{"compound": "In in place of Ga at the 180° domain wall on (10-10) in wurtzite GaN", "system": "the zigzag inversion boundary IDB*, charge 0, one defect per 99 Å² of wall, wall moving held flat", "method": "HSE06 on r²SCAN+rVV10 geometries", "remark": "not checked against measurements", "barrier for the wall to step through the defect (easier direction) [eV]": 3.567, "barrier for the wall to step through the defect (harder direction) [eV]": 3.633, "highest overall climb for the wall to pass the defect (easier direction) [eV]": 3.663, "highest overall climb for the wall to pass the defect (harder direction) [eV]": 3.670, "barrier for the same area of wall without the defect [eV]": 3.425}